{"formula": "Ge on Hf's site near the interface of monoclinic HfO2(001) on amorphous SiO2", "case": "0.5 Å into the monoclinic HfO2 from interface 2, at a site bonded to 7 O", "xc": "TASK", "remark": "one site in one model; shallow levels aren't counted", "stable charge state (EF at VBM of monoclinic HfO2) [e]": 2, "lowest-formation-energy charge state for EF at the conduction band edge of m-HfO2 [e]": -2}